Computed values

ZrC (zirconium monocarbide) (P6_3mc) | PET-OMat-S (machine-learned potential) | lowest zone-centre optic mode frequency (negative when imaginary): 102.8 cm⁻¹